compound & symmetry & theory & net moment [μB/atom] \\
\hline
Cs3Na2LaCl9 & #164 & r2SCAN+rVV10 & 0.07 \\
EuPtIn4 & #63 & r²SCAN & 0.00 \\
TlInUCl6 & #163 & r2SCAN+U & 0.22 \\
Ba3Sr2Mg3 & #71 & r²SCAN & 0.02 \\
La5Sn2OSe & #123 & r2SCAN+rVV10 & 0.12 \\
MnPd12Sn3 & #123 & r²SCAN & 0.30 \\
BiCu6O8 & #225 & r2SCAN+U & 0.00 \\
Hf2Co12P7 & #174 & r²SCAN & 0.34 \\
MgPa8S17 & #12 & r²SCAN & 0.31 \\
MnPd2Ag & #139 & r²SCAN & 0.00 \\
Li4NiRuO6 & #5 & r2SCAN+U & 0.00 \\
Zr4CrZn3 & #123 & r²SCAN & 0.19 \\
Mn2Fe3Al3 & #71 & r²SCAN & 0.00 \\
FeCo3Ge & Cmcm & r²SCAN & 1.51 \\
Ba4S & #221 & r2SCAN+rVV10 & 0.00 \\
K6PuO6 & #148 & r²SCAN & 0.15 \\
Co3Zn2Ge & #12 & r²SCAN & 0.00 \\
RaUBr6 & Cc & r2SCAN+rVV10 & 0.25 \\
Rb2NaCaF6 & #225 & r²SCAN & 0.10 \\
Ca2La6CoRu & #225 & r²SCAN & 0.04 \\
Mg2Sc3CrS8 & #166 & r²SCAN & 0.00 \\
EuBiV2O8 & #119 & r²SCAN & 0.00 \\
K4AcPu3O12 & #12 & r2SCAN+U & 0.35 \\
Hf2VAuC & #123 & r²SCAN & 0.00 \\
Na3MnNp2Te6 & #12 & r2SCAN+rVV10 & 1.00 \\
V2CrNi6 & C2/m & r²SCAN & 0.00 \\
Fe5SiC & Cmc21 & r²SCAN & 1.65 \\
corkite (PbFe3(PO4)(SO4)(OH)6) & - & r2SCAN+U & 0.00 \\
Ba4PuNb3O12 & #229 & r²SCAN & 0.34 \\
Cu2FeSiS4 & I-42m & r²SCAN & 0.00 \\
YbCuSi & #194 & r²SCAN & 0.00 \\
Rb2PaI5F & #107 & r2SCAN+rVV10 & 0.00 \\